Calculated properties

Si_Hf near the a-HfO₂/a-InGaZn₄O₇ interface (1.2 Å into the amorphous HfO2 from interface 1, at a site bonded to 5 O, Fermi level at the VBM of amorphous InGaZn4O7, against Si and hcp Hf) was studied in HISS (remark: one site in one model; includes a wider rearrangement of the stack; a hybrid's energy for a metal is a doubtful reference; not checked against measurements), where its ΔEf, charge state 0 equals 1.74 eV.
Within RPBE//rev-vdW-DF2, Hf(MeCp)2 adsorbed on Si-terminated HfSi(210) (axes b < c < a) (remark: the same calculation in rev-vdW-DF2 missed its lab check) is found to have a reaction energy of formation from solid hafnium, gaseous CH₄ and gaseous H₂ of 13.55 eV.
atomic Si adsorbed on Ru/Si-terminated CsCl-type RuSi(110) precovered with 6.2 P per nm² (slab area 0.97 × 10⁻¹⁴ cm² per cell) was studied in RPBE//rev-vdW-DF2 (remark: the same calculation in rev-vdW-DF2 missed its lab check on clean surfaces), where its ΔEf [SiH₄(g)/H₂(g) reference] equals 0.68 eV and its change in adsorption energy relative to the clean surface (positive = weaker binding) equals 0.41 eV.
Within r2SCAN+rVV10//rev-vdW-DF2, Cu(CH3C(CH2)CH3) adsorbed on Al/Cu-terminated η2-CuAl(001) (axes b < c < a) (remark: the same calculation in rev-vdW-DF2 missed its lab check) is found to have a reaction energy of formation from solid copper, gaseous CH₄ and gaseous H₂ of 3.25 eV.
Within DD-PBE0, a substitutional chlorine impurity (Cl_O) in amorphous In-Ga-Zn-O of composition In:Ga:Zn = 3:1:1 (O site with Ga–O = 1.83 Å and In–O = 2.07, 2.20 Å before defect formation, EF = E_CBM, chemical potentials from ½Cl₂ and ½O₂) (remark: a learned potential made the glass; not checked against measurements; one site in one model; includes a lasting rearrangement of the glass) is found to have a ΔEf (charge +1) of 0.96 eV.
interstitial H near the interface of nitrided SiO2 on Si0.75Ge0.25(110) strained to Si (0.5 Å into the amorphous SiO2 from interface 1, bonded to 1 N at charge +1, bonded to 1 Si at charge -1, Fermi level at the VBM of Si0.75Ge0.25, against H2 molecules) was studied in DFT-r2SCAN (remark: one site in one model; the H stays a proton, with its electrons on the stack's own atoms; not checked against measurements), where its ΔEf, charge state 0 equals 1.24 eV.
SiH₂CH₃ adsorbed at 13.4 Si nm⁻² precoverage on the Ni-terminated δ-Ni₂Si(100) surface (axes b<a<c) (slab area 1.05 × 10⁻¹⁴ cm² per cell) was studied in RPBE//rev-vdW-DF2 (remark: the same calculation in rev-vdW-DF2 missed its lab check on clean surfaces; the surface itself rearranges), where its formation energy relative to CH₄(g), SiH₄(g) and H₂(g) equals -0.18 eV and its change in adsorption energy relative to the clean surface (positive = weaker binding) equals 0.76 eV.
a vacant O site near the amorphous SiO₂/monolayer MoS₂ interface (4.1 Å inside amorphous SiO₂ from interface 1, site coordinated by 2 Si, Fermi level at the valence band maximum of single-layer MoS₂, relative to O₂ molecules) was studied in HISS (remark: one site in one model; includes a wider rearrangement of the stack; not checked against measurements), where its ΔEf, charge state +2 equals 6.25 eV.